Calculated properties

formula & theory & remark & log10 of the forward rate constant in s⁻¹ at 200 °C & log10 of the forward rate constant in s⁻¹ at 300 °C & log10 of the forward rate constant in s⁻¹ at 400 °C \\
\hline
dissociation step *RuO$_{3}$(OH) → *RuO$_{3}$ + *OH on the (10-11) facet of Ru & harmonic transition-state theory on r2SCAN+rVV10//rev-vdW-DF2 & the same calculation in rev-vdW-DF2 missed its lab check on barriers; a bond is so stretched that an adsorbate may be little more than its pieces & 8.4 & 9.3 & 10.0 \\